Computed values

Formula	System	Functional	Remark	Adsorption energy of the intact molecule, negative when bound [eV]
W(110) (clean surface)	Mo(CO)6 adsorbed on a full inhibitor layer of 1,2,4-triazole (bound by triazole → C2H3N3*; 2.7 per nm²), less one molecule per cell,, 1.48 nm² cell	optB88-vdW//r2SCAN+rVV10	not checked against measurements	-4.31
Ru(0001) surface covered by a quarter monolayer of oxygen on hcp sites in a (2×2) pattern	MoOCl4 adsorbed, 1.01 nm² cell	RPBE//r2SCAN+rVV10	not checked against measurements	-0.82
amorphous SiO2 with 4.1 OH per nm²	(2,4-dimethylpentadienyl)(ethylcyclopentadienyl)ruthenium adsorbed on a full inhibitor layer of acetic acid (bound by AcOH + OH* → C2H3O2* + H2O; 3.4 per nm²), less one molecule per cell,, 1.45 nm² cell	HSE06-D3(BJ)//r2SCAN+rVV10	not checked against measurements; one patch of a glass that a learned potential made; the slab has a lower form	-0.86
a-Si3N4 with 4.3 NH2/nm² and 4.3 NH/nm²	MoCl5 adsorbed on a full inhibitor layer of 1,2,4-triazole (bound by triazole + NH2* → C2H2N3* + NH3; 3.4 per nm²), 1.16 nm² cell	rev-vdW-DF2//r2SCAN+rVV10	not checked against measurements; one patch of a glass that a learned potential made; the slab has a lower form	-1.38
clean TiN (100) facet	MoF6 adsorbed on a full inhibitor layer of acetylacetone (enol) (bound by Hacac → C5H7O2* + ½ H2; 3.4 per nm²), 1.78 nm² cell	optB88-vdW//r2SCAN+rVV10	not checked against measurements; its electronic state is in doubt; the adsorbed precursor is ionized, so this holds only at about one per cell	-1.97
a-Al2O3 (7.2 OH/nm²)	MoCl5 adsorbed on a full inhibitor layer of dichlorodimethylsilane (bound by SiMe2Cl2 + H* → SiC2H6Cl* + HCl; 3.6 per nm²), 1.11 nm² cell	r2SCAN+rVV10	not checked against measurements; one patch of a glass that a learned potential made; the slab has a lower form	-0.51
amorphous HfO2 with 6.7 OH per nm²	MoO2Cl2 adsorbed on a full inhibitor layer of acetic acid (bound by AcOH + OH* → C2H3O2* + H2O; 6.7 per nm²), 1.19 nm² cell	ωB97M-V//r2SCAN+rVV10	not checked against measurements; one patch of a glass that a learned potential made	-1.11
Mo(110) (clean surface)	H2O adsorbed on a full inhibitor layer of 3-hexyne (bound by hexyne → C6H9* + ½ H2; 3.3 per nm²), 1.54 nm² cell	r2SCAN+rVV10	this method missed its lab check on layers' densities and losses	-0.52